First-principles data

Crystal & Symmetry & Functional & Remark & Highest phonon wavenumber at q = 0 (without LO–TO splitting) [cm⁻¹] \\
\hline
Rb2ZrCl4Br2 & I4/m & DFT-PBEsol & without LO-TO splitting & 305 \\